formula	space group	system	theory	ratio of coherences' conductivity κ_C to total lattice thermal conductivity at room temperature (Boltzmann equation, machine-learned force field) [%]	proportion of heat-carrying phonon scattering due to 4-phonon interactions at room temperature (Peierls-Boltzmann equation, machine-learning force field) [%]	thermal-conductivity-weighted median phonon mean free path at room temperature from the BTE with a machine-learning interatomic potential [nm]	a-axis lattice thermal conductivity at room temperature (BTE, machine-learned potential) [W/(m K)]	b-axis lattice thermal conductivity at room temperature (machine-learned interatomic potential, phonon BTE) [W/(m K)]	κ_L along c at room temperature (MLIP-BTE) [W/(m K)]
yttrium gallium oxide (Y₃GaO₆)	R3̄	temperature: 300	Boltzmann equation in PET-MAD, on a structure that the potential relaxed and DFT didn't	8.00	3.0	51.9	8.85	8.85	7.96
rubidium cadmium vanadium sulfide (Rb₆Cd₃V₄S₁₆)	I4̄3d	temperature: 300	Boltzmann equation in PET-MAD, on a structure that the potential relaxed and DFT didn't	46.15	23.0	19.0	0.39	0.39	0.39